| compound | case | theory | remark | Gibbs free energy change on adsorption (harmonic) at 200 °C and 10 Pa [eV] | Gibbs free energy change on adsorption (harmonic) at 300 °C and 10 Pa [eV] | Gibbs free energy change on adsorption (harmonic) at 400 °C and 10 Pa [eV] |
|---|---|---|---|---|---|---|
| CH$_3$C(CH$_2$)OH/CoSi$_2$(111) (Si-terminated) | - | rev-vdW-DF2 | this method missed its lab check on binding energies | 0.41 | 0.66 | 0.90 |
| HCHO on Si-terminated tetragonal MoSi$_2$(112) | - | optB88-vdW//rev-vdW-DF2 | the same calculation in rev-vdW-DF2 missed its lab check on binding energies | -0.49 | -0.23 | 0.03 |
| cyclo[CH(CH$_2$CH$_3$)CH$_2$CH$_2$CH$_2$CH$_2$CH$_2$](ads) on Mo(110) | - | r2SCAN+rVV10//rev-vdW-DF2 | the same calculation in rev-vdW-DF2 missed its lab check on binding energies | 0.21 | 0.47 | 0.71 |
| AlClF$_2$ adsorbed on CoAl(110) exposing both Al and Co atoms | - | optB88-vdW//rev-vdW-DF2 | the same calculation in rev-vdW-DF2 missed its lab check on binding energies | -0.71 | -0.45 | -0.19 |
| Al(CH$_3$)$_2$Br/Al$_3$Ti(110) (Al-terminated) | - | optB88-vdW//rev-vdW-DF2 | the same calculation in rev-vdW-DF2 missed its lab check on binding energies; an adsorbate has partly split; some starts fell apart, so it may be short-lived | 0.18 | 0.44 | 0.71 |
| Si-terminated PtSi(011) slab (axes b < a < c) carrying adsorbed SiCl$_2$F$_2$ | - | rev-vdW-DF2 | this method missed its lab check on binding energies | 0.88 | 1.11 | 1.34 |
| Hacac adsorbed on Sc/Si-terminated ScSi(010) (axes c < a < b) | Hacac: acetylacetone (enol) | r2SCAN+rVV10//rev-vdW-DF2 | the same calculation in rev-vdW-DF2 missed its lab check on binding energies; the program warned about an electronic state | -1.49 | -1.19 | -0.89 |
| CH$_3$CH(CH$_3$)CH$_3$* on γ-TiAl(110) with Al termination | - | rev-vdW-DF2 | this method missed its lab check on binding energies | 0.75 | 0.96 | 1.17 |
| Al(acac)Cl2 adsorbed on Al/Ir-terminated IrAl(110) | acac: acetylacetonate | optB88-vdW//rev-vdW-DF2 | the same calculation in rev-vdW-DF2 missed its lab check on binding energies; some starts fell apart, so it may be short-lived | -0.15 | 0.19 | 0.53 |
| HI adsorbed on Al/Sc-terminated Al3Sc(111) | - | RPBE//rev-vdW-DF2 | the same calculation in rev-vdW-DF2 missed its lab check on binding energies | 0.94 | 1.15 | 1.36 |
| AlHCl$_2$/Al$_3$Ta(110) (Al-terminated) | - | rev-vdW-DF2 | this method missed its lab check on binding energies | -0.88 | -0.61 | -0.36 |
| SiH3OC(CH3)(CHC(CH3)(O)) adsorbed on Si-terminated MnP-type RhSi(011) (axes b < a < c) | - | rev-vdW-DF2 | this method missed its lab check on binding energies; a lower, chelated state may have been missed | -0.43 | -0.12 | 0.18 |
| CH$_2$CHCHO on Cu(111) | - | rev-vdW-DF2 | this method missed its lab check on binding energies | 0.52 | 0.79 | 1.06 |
| CO adsorbed on Ni(111) | - | RPBE//rev-vdW-DF2 | the same calculation in rev-vdW-DF2 missed its lab check on binding energies | -0.30 | -0.07 | 0.17 |
| SiH3OC(CH3)(CHC(CH3)(O)) adsorbed on Ru(10-11) | - | optB88-vdW//rev-vdW-DF2 | the same calculation in rev-vdW-DF2 missed its lab check on binding energies; a lower, chelated state may have been missed; some starts fell apart, so it may be short-lived | 0.12 | 0.39 | 0.66 |
| NbCl$_3$/NbSi$_2$(10$\bar{1}$2) (Si-terminated) | - | optB88-vdW//rev-vdW-DF2 | the same calculation in rev-vdW-DF2 missed its lab check on binding energies; the surface itself rearranges | -2.71 | -2.41 | -2.11 |